First-principles data

HSE12 run on Hf3VS8 (P2/m), neutral Hf vacancy (site 3 of 3), 24-atom cell finished: net μ_spin per cell = 1.985 μB, max. atomic spin moment m_s = 1.315 μB
DFT-PBEsol run on Sc3Ru2Au (#123) finished: electronic DOS in a window of about ±0.4 eV centered on the Fermi energy = 0.430 states/eV per atom
DFT-PBEsol run on CrRh8 (#139) (remark: without LO-TO splitting) finished: highest phonon wavenumber at q = 0 (without LO–TO splitting) = 257 cm⁻¹
DFT (LDA) run on CaPbO3 (Pnma), (100) surface, 11.8 Å film finished: electron affinity χ = 5.72 eV
DFT-PBEsol run on Ag3Ga2AlSe6 (#82), Ge substituting for Ga (site 2 of 3), substituted fraction x = 1/4 (remark: doubtful) finished: net μ_spin per cell = 0.225 μB, max. atomic spin moment m_s = 0.034 μB
r2SCAN+SOC run on ZrInSn (Cmcm), (001) surface, 6.2 Å film finished: electron work function = 4.01 eV
SevenNet-0 (machine-learned potential) run on Y2PtSi (#38), neutral missing Si atom, 24 atoms per supercell, pure elements as reference finished: formation energy = 1.81 eV
HISS+SOC run on Ru2RhAl3 (P4/mmm), (110) surface, 8.4 Å film (remark: doubtful: it includes the strain energy of another functional's geometry) finished: surface formation energy = 2.58 J/m²
TM run on FrLi2As (Pmmn), (010) surface, 7.0 Å film finished: electron affinity χ = 2.07 eV
SevenNet-0 (machine-learned potential) run on Cd2Zn2Se3Te(11-20) surface (#160), d_slab = 10.5 Å finished: surface formation energy = 0.24 J/m²
mBEEF run on Sc4CoPd2Zn (#166) finished: electronic DOS in a window of about ±0.2 eV centered on the Fermi energy = 0.572 states/eV per atom
DFT-PBEsol run on BaSrGa4Te8 (#21) finished: bulk modulus = 25 GPa
N12 run on Hg2Zn2Se3Te (#115), neutral interstitial F atom, 32 atoms per supercell, pure elements as reference (remark: doubtful: it includes the strain energy of another functional's geometry) finished: formation energy = -1.79 eV
r2SCAN+rVV10 run on SnGeO3 (#14), sheet, 1L finished: electron affinity χ = 3.35 eV
r2SCAN+SOC run on Mg4Pt2Ag (#166), neutral interstitial H atom, 28 atoms/cell finished: electronic DOS in a window of about ±0.4 eV centered on the Fermi energy = 0.311 states/eV per atom
rVV10 run on TeOF2 (#29) finished: lattice parameter a = 5.722 Å, unit cell dimension b = 7.762 Å, c-axis lattice parameter = 5.829 Å